Simulation summary

We ran DFT-r2SCAN on Pd at the Σ19 (331)[1-10] symmetric tilt grain boundary in fcc Cu (substituting for Cu 1.8 Å from the boundary plane, one solute atom per 1.11 nm²) (remark: this method missed its lab check) and found that its segregation energy from a substitutional site in bulk Cu (negative if bound) is 0.03 eV.